Calculated properties

Ca-Ni-Zn compound CaNi4Zn (F-43m, No. 216) / r2SCAN meta-GGA / magnetic moment per atom 0.2 μB/atom
FeAs2O4 (P42/mbc) / r2SCAN+U / magnetic moment per atom 0.0 μB/atom
Na2PdF5 (C2/m) / r2SCAN meta-GGA / magnetic moment per atom 0.0 μB/atom
titanium tantalum vanadium oxide (TiTaVO6) (P4_2nm, No. 102) / r2SCAN+U / magnetic moment per atom 0.0 μB/atom
lanthanum neptunium oxide (La2Np2O7) (Fd-3m, No. 227) / r2SCAN meta-GGA / magnetic moment per atom 0.5 μB/atom
cesium lead plutonium chloride (CsPbPuCl6) (C2, No. 5) / r2SCAN+U / magnetic moment per atom 0.6 μB/atom
V-Co-Cu-Ga compound VCoCuGa (F-43m, No. 216) / r2SCAN meta-GGA / magnetic moment per atom 0.0 μB/atom
Y-Ag-In compound Y4AgIn3 (P4/mmm, No. 123) / r2SCAN meta-GGA / magnetic moment per atom 0.0 μB/atom